Crystal & Space group & Case & Method & Calculated VBM–CBM gap [eV] \\
\hline
rhombohedral MgAg$_{4}$Al$_{2}$(0001) & R$\bar{3}$m, no. 166 & 6.9 Å film & WC & 0.00 \\